Formula; Symmetry; Theory; Result
orthorhombic intermetallic PrMgPdZn3; Amm2, #38; r2SCAN; formation energy -0.47 eV per atom
monoclinic Cs2TeSeS; Cc, #9; GLLB-SC; calculated excess of the least direct gap over the band gap in GLLB-SC 0.02 eV
orthorhombic intermetallic ReNiRu2; Pmm2, #25; r2SCAN; formation energy 0.04 eV per atom
tetragonal intermetallic TaIr2Zn; I4/mmm, #139; PBEsol; resistivity at 300 K 9.1 μΩ cm